Calculated properties

| Formula | Case | Method | Remark | log10(r_net / s⁻¹) per site at 150 °C, competing reactions neglected | log10(r_net / s⁻¹) per site at 250 °C, competing reactions neglected | log10(r_net / s⁻¹) per site at 350 °C, competing reactions neglected |
|---|---|---|---|---|---|---|
| amorphous SiO2 with 4.1 OH per nm² | reaction O-H* + Ru(EtCp)2 → O-Ru(EtCp)* + EtCpH (Ru(EtCp)2 = bis(ethylcyclopentadienyl)ruthenium) at a full inhibitor layer of 1,2,4-triazole (bound by triazole + OH* → C2H2N3* + H2O; 3.4 per nm²), 1.45 nm² cell, gas at 10 Pa | transition-state theory on r2SCAN+rVV10 | not checked against measurements; from a constrained structure, not a true saddle; one patch of a glass that a learned potential made; the final products' energy is unknown; the slab has a lower form; with estimated vibrations | -67.6 | -55.3 | -46.9 |